Computed values

1. slab model of the tetragonal ZrO2 (112) surface (P42/nmc, free-standing, 8 cation layers), planes indexed using lattice constants 3.6, 3.6, 5.2 Å, after adsorption of 2 H2O on each face of the 37 Å² cell: r²SCAN+rVV10 (remark: not checked against measurements; it may have no barrier to the lower form; only metastable) average nearest-neighbour bond length in cation plane 1 counted inwards from the surface (mean of upper and lower faces) 2.112 Å, average nearest-neighbour bond length in cation plane 2 counted inwards from the surface (mean of upper and lower faces) 2.137 Å, average nearest-neighbour bond length in cation plane 3 counted inwards from the surface (mean of upper and lower faces) 2.159 Å, average nearest-neighbour bond length in cation plane 4 counted inwards from the surface (mean of upper and lower faces) 2.147 Å
2. slab model of the tetragonal HfO2 (112) surface (P42/nmc, free-standing, 8 cation layers), hkl for a 3.6 × 3.6 × 5.2 Å cell, ε_biax = -3%, bare: r²SCAN+rVV10 (remark: not checked against measurements; it may have no barrier to the lower form; only metastable) average nearest-neighbour bond length in cation plane 1 counted inwards from the surface (mean of upper and lower faces) 2.111 Å, average nearest-neighbour bond length in cation plane 2 counted inwards from the surface (mean of upper and lower faces) 2.094 Å, average nearest-neighbour bond length in cation plane 3 counted inwards from the surface (mean of upper and lower faces) 2.141 Å, average nearest-neighbour bond length in cation plane 4 counted inwards from the surface (mean of upper and lower faces) 2.104 Å